Within r²SCAN, Au4 Ba1 Ca2 Y1 (space group No. 166) is found to have an ω$_p$ of 3.92 eV, a root mean square (RMS) electron velocity on the Fermi surface of 4.99 ×10⁵ m/s, a product of resistivity and mean free path of 17.2 ×10⁻¹⁶ Ω m², a plasma frequency along the direction where it is lowest of 2.66 eV, a maximum plasma frequency of 4.41 eV and a ρ$_{0λ}$ along the best axis of 13.6 ×10⁻¹⁶ Ω m².